Simulation summary

monoclinic Ta2BaSe2S4 [No. 8]
functional: DFT-PBEsol
remark: doubtful: the cell and its end members may not have kept one structure
formation energy referenced to the C2/m phases of BaTa2S6 and BaTa2Se6: -10.68 meV/atom